compound & symmetry & functional & remark & result \\
\hline
AgCs$_2$NbSe$_4$ & Fddd, No. 70 & r2SCAN+rVV10 & - & second-order elastic constant C$_{44}$ 2.6 GPa; second-order elastic constant C$_{55}$ 2.7 GPa; second-order elastic constant C$_{66}$ 13.5 GPa \\
K3Y2UTe6 & C2/m & r2SCAN+rVV10 shifted to the HSE06 gap & - & refractive index n (λ → ∞) 2.45; clamped-ion dielectric permittivity ε(∞) 5.99; index of refraction n for 589 nm light 2.39; double refraction at long wavelengths 0.214; birefringence at a wavelength of 589 nm 0.012; direct-transition absorption onset at α = 1 × 10⁴ cm⁻¹ 1.41 eV \\
FeMgY & Cmcm, No. 63 & r2SCAN & - & formation energy from the elements 0.04 eV atom⁻¹ \\
KAlTe2 & I4/mcm & r2SCAN+rVV10 & - & electron effective mass for density of states calculations 0.35 m₀; effective DOS N$_c$ (T = 300 K) 5.2e+18 cm⁻³; gap to the next-higher conduction band 1.57 eV; hole effective mass 0.67 m₀; DOS effective mass m*$_{DOS}$ (holes) 2.2 m₀; hole effective density of states (Nv) at 300 K 8.1e+19 cm⁻³ \\
Cu$_2$Ga$_3$Y & C2/m, No. 12 & r2SCAN & - & DOS(E$_F$) 0.26 per eV per atom \\
LaRu$_4$Sb$_{12}$ & Im-3, No. 204 & r2SCAN & - & unscreened plasma frequency 1.86 eV; √⟨v_F²⟩ 2.45 ×10⁵ m/s; λ × ρ$_0$ 38.1 ×10⁻¹⁶ Ω m² \\
C$_{12}$H$_{12}$F$_6$N$_2$O$_4$Si & P2$_1$/c, No. 14 & r2SCAN+rVV10 & - & computed E$_g$ 3.55 eV \\
HfO$_8$P$_2$Sn & C2/m, No. 12 & r2SCAN & - & formation energy from the elements -2.59 eV atom⁻¹ \\
C14H12N4O3 & P-1 & r2SCAN+rVV10 & - & K/μ 3.02; longitudinal speed of sound 3.65 km s⁻¹; transverse speed of sound 1.75 km s⁻¹; average sound speed v$_{avg}$ 1.97 km s⁻¹; T$_{Debye}$ 281 K; lower limit of lattice thermal conductivity 0.91 W/(m·K) \\
BaCsNp$_2$O$_7$ & P4/mmm, No. 123 & HSE06 & - & computed direct band gap 2.34 eV \\
LaZn2GaGe & P4/nmm & r2SCAN & - & second-order elastic constant C$_{11}$ 138 GPa; second-order elastic constant C$_{12}$ 46.1 GPa; second-order elastic constant C$_{13}$ 55.4 GPa; second-order elastic constant C$_{33}$ 143 GPa; second-order elastic constant C$_{44}$ 48.9 GPa; second-order elastic constant C$_{66}$ 49.6 GPa \\
F$_6$FeY & R-3, No. 148 & r2SCAN+U shifted to the HSE06 gap & - & direct-transition absorption onset at α = 1 × 10⁴ cm⁻¹ 5.65 eV; computed excess of the optical onset over the energy gap 0.04 eV; direct-transition absorption onset at α = 10 × 10⁴ cm⁻¹ 6.53 eV; direct-transition absorption coefficient α(589 nm) 0.00 per μm; η$_{max}$ of an ideal 0.5 μm thick solar cell (direct transitions only) 0.0 % \\
Fe$_2$O$_{12}$Pr$_5$ & C2/m, No. 12 & HSE06 & 4f levels left out & computed E$_g$ 0.00 eV \\
HgInPSe & R3m, No. 160 & r2SCAN+rVV10 & - & K/μ 2.70; longitudinal speed of sound 3.75 km s⁻¹; transverse speed of sound 1.87 km s⁻¹; average sound speed v$_{avg}$ 2.10 km s⁻¹; T$_{Debye}$ 208 K; lower limit of lattice thermal conductivity 0.46 W/(m·K) \\
O$_4$Se$_3$Sm$_4$ & Amm2, No. 38 & r2SCAN shifted to the HSE06 gap & - & n$_a$(589 nm) 4.56; index of refraction along b at a wavelength of 589 nm 2.41; RI at 589 nm (along c) 2.29 \\
CsH$_6$Rb$_5$ & C2/m, No. 12 & HSE06 & - & computed direct band gap 3.72 eV; computed band gap including spin-orbit coupling 3.72 eV \\